Ga5RhLa (space group P4/mmm, No. 123) by r2SCAN → mean atoms-in-molecules (AIM) charge on La 1.26 e, mean atoms-in-molecules (AIM) charge on Rh -1.04 e, mean atoms-in-molecules (AIM) charge on Ga -0.04 e
gadolinium iron garnet (Fe5Gd3O12) by r2SCAN+U → calculated E_gap 2.20 eV